Simulation summary

## Ca_W defect in a free-standing 2H-WS₂ monolayer
dielectric-dependent range-separated hybrid r²SCAN results
remark: a further charge may be stable
upper limit of the stable charge-state range: 1 e
lower end of the range of stable charges: -2 e

## Al₇BN₈ (space group Cm), Au at the B position, an ordered alloy, with the pure elements as reservoirs
DFT-HSE06 results
remark: not checked against measurements
energy of defect formation with the Fermi level at the gap centre: 4.12 eV
ground-state defect charge for E_F − E_V = E_g/2: -2 e
defect formation energy at the valence band maximum (q = -1): 6.87 eV
defect formation energy at the valence band maximum (q = -2): 9.16 eV

## trivalent silicon defect bonded to three oxygen atoms near the SiO₂/Si(001) interface in model 3, 3.6 Å into the amorphous SiO2 from interface 2, total charge 0, reaction: Si-H + HCl → Si-Cl + H2
HISS results
remark: one path at one site in one model; not checked against measurements
relative energy of the initial configuration (zero: neutral passivated defect alone + gaseous HCl): 0.06 eV
relative energy of the transition structure (zero: neutral passivated defect alone + gaseous HCl): 1.91 eV
energy of the final configuration relative to an isolated uncharged passivated centre and one HCl molecule in vacuum: -0.34 eV
ΔE of reaction, isolated reactants to isolated products: -0.68 eV

## titanium(IV) carbide (space group Fm-3m), Os at the C position
DFT-r2SCAN results
remark: not checked against measurements
dissolution energy of Os with bulk Os and diamond as reference states: 7.12 eV

## hydroxylated wurtzite ZnO(0001) surface with 5.6 OH per nm² in bridge sites, surface O atom (bonded to Zn, and to Si of the adsorbate; accepting an H bond from O; 0.6 Å above the adsorbate-free surface's top heavy atom) beside reacted SiHCl3 (split into Cl2HSi (on O) and Cl (on Zn)), coverage 0.92 per nm²
r²SCAN on r²SCAN+rVV10 geometries results
remark: the slab has an unscreened polarization field; other products may be lower
ground-state partial charge on O from Bader analysis: -1.50 e
Bader charge on O in the core-hole state, including the charge of the hole: -0.87 e

## Ge on Si's site near the interface of pseudomorphic Si0.75Ge0.25 on Si(001), 7.5 Å into the Si from interface 1, at a site bonded to 4 Si
TASK results
remark: one site in one model; shallow levels aren't counted
equilibrium defect charge state across the full band gap of Si₀.₇₅Ge₀.₂₅: 0.00 e

## sublimation La2(C2H12B2N)6(s) → La2(C2H12B2N)6(g) (C2H12B2N has SMILES [BH3-][N+]([BH3-])(C)C), molecular crystal, space group Pna21, 4 formula units per primitive cell, hypothetical packing copied from the Y analogue
PBE0-D4//rev-vdW-DF2 results
remark: the same calculation in rev-vdW-DF2 missed its lab check on differences between like compounds
electronic energy change on sublimation (no vibrational terms): 146.5 kJ/mol
ΔH_subl at 298 K (est., static energy less 2RT): 141.6 kJ/mol
D4 dispersion contribution to the static sublimation energy: 169.7 kJ/mol

## a-In-Zn-O (cation ratio In:Zn = 1:2), O atom (bonded to 1 In and 3 Zn at 1.90 to 2.24 Å), defect-free, quenched sample 7
DFT-r2SCAN results
remark: such values missed their lab check; a learned potential made the glass
¹⁷O quadrupole coupling constant (C_Q): 3.59 MHz
quadrupolar asymmetry: 0.87

## amorphous In-Ga oxide (In:Ga = 3:1), O atom (bonded to 3 In and 1 Ga; 3.88 Å from the defect) at interstitial H (charge -1; as H on metal; nearest metals Ga at 1.7 Å, In at 2.0 Å, Ga at 2.6 Å, In at 3.6 Å and Ga at 3.7 Å)
DFT-r2SCAN results
remark: such values missed their lab check; a learned potential made the glass; usually not the lowest form at this charge
¹⁷O quadrupole coupling constant (C_Q): 2.52 MHz
quadrupolar asymmetry: 0.18

## HCOO on O/Ru(0001) at an O precoverage of 5.9 atoms/nm², 1.02 nm² cell
rev-vdW-DF2 results
remark: this method missed its lab check on clean surfaces
E_f [H₂O(g)/CH₄(g)/H₂(g) reference]: 0.83 eV
coverage-induced change in adsorption energy from the clean surface (positive if weaker): 0.16 eV

## gaseous GaC12H32NOSi2, the monomer of Ga2(CH2SiMe3)4(dmae)2 (CH2SiMe3 has SMILES C[Si](C)(C)[CH2-]), from the crystal with space group C2/c, 2 formula units per primitive cell, hypothetical packing copied from the In analogue
rev-vdW-DF2 results
total dipole moment: 5.26 D

## the gas-phase protolysis MnCp2 + HCOOH → Mn(HCOO)Cp + CpH
ωB97M-V//ωB97X-D3(BJ) results
remark: this method missed its lab check on activation energies; a ground state's spin is unsure
activation enthalpy at 298 K (from separated reactants, sextet path): -2.9 kJ/mol

## a-In-Zn-O (cation ratio In:Zn = 5:1), O atom (bonded to 3 In at 2.07 to 2.14 Å), defect-free, quenched sample 3
HSE06 on r²SCAN geometries results
remark: such values missed their lab check; a learned potential made the glass
¹⁷O quadrupole coupling constant (C_Q): 5.44 MHz

## H₂O₂ adsorbed on the clean Pt(111) surface, coverage 0.94 per nm², reacted: split into 2 × OH (on Pt), 1 O-O bond opened
vdW-DF2 results
remark: the same calculation in r2SCAN+rVV10 missed its lab check; other products may be lower
energy of reactive adsorption from the gas phase, negative for exothermic adsorption: -2.41 eV

## short-circuited W(110)/ZrO₂(001)/W(110) capacitor with a polar Pca2_1 film, 8 cation planes thick, bcc W strained to fit the film, abrupt single-domain model, polarization counted from cubic fluorite, with 1/2 O removed and 1/2 F added for each outermost cation at its top interface, polarized away from the top interface
r²SCAN+rVV10 results
remark: the same calculation in HSE06 missed its lab check
E_C − E_F at the interface that the polarisation points away from: 1.41 eV
electron barrier height for polarization directed toward the interface: 1.91 eV
p-type Schottky barrier with polarisation pointing away from the interface: 3.01 eV
p-type Schottky barrier with polarisation pointing towards the interface: 2.50 eV

## the reaction SiH2Br2* → SiHBr2* + H* on Mo/Si-terminated tetragonal MoSi2(110)
harmonic transition-state theory on r²SCAN+rVV10//rev-vdW-DF2 results
remark: the same calculation in rev-vdW-DF2 missed its lab check on barriers; it probably has a faster way to split; no saddle was found on the path
log10 k_fwd (s⁻¹) at 200 °C: 13.0
log10 k_fwd (s⁻¹) at 300 °C: 13.1
log10 k_fwd (s⁻¹) at 400 °C: 13.1
log10 k_b (s⁻¹ per site, unit coverages) at 300 °C: 12.4
log10 of the reactive uptake coefficient per gas-surface collision at T = 300 °C: 0.0

## hafnium zirconate (space group Pc), Al-Ga pair (Al(Hf)–Ga(Hf)), polar orthorhombic phase, Hf and Zr in alternate (001) planes, charge -2, atom: Ga with 6 O at 1.94 to 2.28 Å, part of the defect
r²SCAN ΔSCF results
remark: such values missed their lab check, which had only other elements
Ga 2p BE shift referenced to the gallium-on-hafnium defect with charge -1: -0.18 eV
initial-state term of ΔE_B(Ga 2p) (reference: Ga on the Hf site, defect charge -1): -0.19 eV
Ga 2p XPS shift due to final-state effects (referenced to gallium substituting for hafnium in the -1 charge state): 0.01 eV

## hydroxylated monoclinic HfO2(-111), with 2.3 terminal OH, 2.3 bridging OH and 2.3 H2O per nm², reaction O-H* + SiH3(NiPr2) → O-SiH3* + HNiPr2 (first ligand exchange), 1.31 nm² cell
HSE06-D3(BJ)//r²SCAN+rVV10 results
remark: r2SCAN+rVV10 missed its lab check on barriers; a higher saddle may lie on the way; the by-product is still bonded
reverse reaction barrier relative to the adsorbed product state: 0.81 eV

## wolfram (space group Im-3m), W-site V impurity at the mixed dislocation (b = 1/2⟨111⟩, character angle 71°), Burgers vector 1/2⟨111⟩, line along ⟨111⟩, glide plane (110), one defect per 8.2 Å of line
DFT-PBEsol results
remark: the same calculation in r2SCAN missed its lab check
binding energy to the dislocation (positive = attractive): 0.43 eV

## polar Pca2₁ phase of ZrO₂ with 3.12 cat.% Si and 3.12 cat.% Ti, stress-free, one quasi-random Zr30SiTiO64 cell, uniform polarization reversal with oxygen crossing the cation planes, through Pbcm
DFT-r2SCAN results
remark: not checked against measurements; the polar phase is strongly distorted
transition-state energy for polarization switching, relative to the initial polar state: 150.6 meV per formula unit
ΔE(reversed − initial), same dopant site occupancy: 10.9 meV per formula unit
P_s = ΔP/2 along the c axis: 79.9 μC/cm2

## bare Rh(111), surface Rh atom (bonded to 9 Rh, and to Cl and Ti of the adsorbate; 0.1 Å above the adsorbate-free surface's top heavy atom; one of 2 alike) beside the adsorbed product of the step TiCl3* → TiCl2* + Cl* (earlier: TiCl4 dissociates at its bond to Cl), coverage 1.01 per nm²
r²SCAN on r²SCAN+rVV10 geometries results
remark: the product may have lower forms
ground-state partial charge on Rh from Bader analysis: 0.04 e
Bader charge on Rh in the core-hole state, including the charge of the hole: -0.08 e

## interstitial H atom in the vicinity of the a-HfO₂/a-In₂O₃ interface, 2.1 Å into the amorphous HfO2 from interface 1, bonded to 1 O at charge +1, bonded to 2 Hf + 1 In at charge -1
DFT-r2SCAN results
remark: one site in one model; one charge is only metastable; not converged with the cell's size; its depth differs with its charge; the same calculation in HSE06 missed its lab check
E(+1/-1) − E_V, with E_V of amorphous In₂O₃: 2.86 eV

## aluminium arsenide (space group F-43m), vacant Al site at the Al-core 90° Shockley partial dislocation, Burgers vector 1/6⟨112⟩, line along ⟨110⟩, glide plane (111), core structure: glide set, with the double-period reconstruction, one defect per 16.1 Å of line
HSE06 on r²SCAN geometries results
remark: the same calculation in r2SCAN missed its lab check in Si; includes the potential of a charged line, which depends on the cell
E_b to the dislocation (E_b > 0 attractive), E_F − E_VBM = 0.94 eV: 3.78 eV
E_b to the dislocation (E_b > 0 attractive), E_F − E_VBM = 1.68 eV: 1.35 eV

## a-In-Ga-O (cation ratio In:Ga = 2:1), In atom (with a share of the trapped electrons; neighbours O at 2.07, 2.12 and 2.22 Å; nearest metal In at 2.86 Å; 3.28 Å from the defect) at interstitial H (charge -1; as a hydroxyl; nearest metals In at 2.6 Å, In at 2.6 Å, In at 2.8 Å, In at 2.9 Å and In at 3.3 Å)
LAK ΔSCF on r²SCAN geometries results
remark: not checked against measurements; a learned potential made the glass; metals trap two of the electrons, and in HSE06 such forms are almost never as stable as charge +1; without the cell's charged background, about 0.2 eV higher per unit of positive charge
In 3d chemical shift in binding energy, referenced to the average of all In sites in the defect-free film: -0.60 eV